DFT results

Within DFT (PBEsol), FePt2Mn [Pmmm, #47] (remark: not the ground state) is found to have a density of states N(E) averaged over approximately E_F ± 0.2 eV of 1.013 states/eV per atom, a Fermi-surface average of v_F of 3.240 10⁵ m/s, a spin polarisation near the Fermi level of -13.61 % and a maximum local spin moment of 3.418 Bohr magnetons. RuFe [Cm] was studied in DFT (r2SCAN) (remark: doubtful), where its density of states N(E) averaged over approximately E_F ± 0.2 eV equals 1.391 states/eV per atom. Within DFT (r2SCAN), La3Tl [Pm-3m, #221] is found to have a density of states N(E) averaged over approximately E_F ± 0.2 eV of 1.411 states/eV per atom and a Fermi-surface average of v_F of 2.852 10⁵ m/s. Pb2FeBiO6 [P4/mmm] was studied in LAK (remark: doubtful), where its density of states N(E) averaged over approximately E_F ± 0.2 eV equals 0.145 states/eV per atom and its spin polarisation near the Fermi level equals 76.14 %. TiTaSi2 [Pmm2, #25] was studied in DFT (PBEsol), where its density of states N(E) averaged over approximately E_F ± 0.2 eV equals 0.569 states/eV per atom. Ga4SeTe5 [Cm] (at 4 GPa) was studied in r2SCAN+D3(BJ), where its density of states N(E) averaged over approximately E_F ± 0.2 eV equals 0.217 states/eV per atom. AuInSn3 [Cc, #9] (-1% strain applied along the [001] axis) was studied in RPBE, where its density of states N(E) averaged over approximately E_F ± 0.2 eV equals 0.394 states/eV per atom. monoclinic barium bismuthate [C2/m, #12] was studied in DFT (PBEsol), where its density of states N(E) averaged over approximately E_F ± 0.2 eV equals 0.069 states/eV per atom.